DFT results

formula	system	method	remark	molecular E_ads, negative for exothermic adsorption [eV]
Mo(110), with half a layer of O in threefold hollows (2×1)	MoCl5 adsorbed on a full inhibitor layer of butanethiol (bound by BuSH → C4H9S* + ½ H2; 5.0 per nm²), less one molecule per cell,, 1.82 nm² cell	rev-vdW-DF2//r2SCAN+rVV10	not checked against measurements; the adsorbed precursor is ionized, so this holds only at about one per cell; the reference layer relaxed to a lower form	-1.31
clean (110) facet of W	MoO2Cl2 adsorbed on a full inhibitor layer of aniline (bound by aniline → C6H6N* + ½ H2; 2.7 per nm²), A = 1.48 nm² per cell	rev-vdW-DF2//r2SCAN+rVV10	not checked against measurements	-2.43